Simulation summary

Calculations on Te on Si's site next to Zn on Si's site in diamond cubic Si (Fd-3m) (charge +1, spin 1/2, about Cs symmetry, nucleus: Te with 3 Si at 2.58 to 2.59 Å and 1 Zn at 2.69 Å, part of the defect, 3.94 Å from the atom with the most spin) with HSE06 hybrid DFT (remark: probably depends on the cell's size; the isotropic part lacks core polarization; in a test radical the isotropic part was over 25% off the all-electron value) yield an A<sub>iso</sub>(¹²⁵Te) of 52.3 MHz and an anisotropic ¹²⁵Te hyperfine constant b (A∥ = a + 2b) of -5.96 MHz.